Calculated properties

r²SCAN+rVV10 gives a free-standing (001) film of 2 cation layers cut from polar orthorhombic (Pca21) HfO2 (polar axis c, with 1 × (OH⁻ added on the positive face and H⁺ added on the negative face) per 26 Å² cell) (remark: the same calculation in HSE06 missed its lab check; sensitive to the arrangement of H; the k-mesh can miss a band edge) an ionization energy from the bulk VBM at the positive polar surface of 7.04 eV and an IP (bulk VBM, P⁻ surface) of 6.72 eV.